Within PBEsol, Mg3Zn2O5 (space group I4/mmm) (remark: without LO-TO splitting) is found to have a top zone-centre optical mode of 608 cm-1.